Simulation summary

With r2SCAN+rVV10//rev-vdW-DF2, we obtain for Ru(0001): cyclo[C(CH2CH3)CH2CH2CHCHCH]* → cyclo[C(CH2CH3)CH2CHCHCHCH]* + H* (remark: not checked against measurements) a ΔE_rxn (species adsorbed separately) of -0.85 eV.
With scalar-relativistic CCSD(T), we obtain for an isolated pair of neutral B and Cr atoms (lowest electronic state found, spin-unrestricted) (remark: unlike r2SCAN's) a net unpaired electron count at an internuclear distance of 1.6 Å of 3.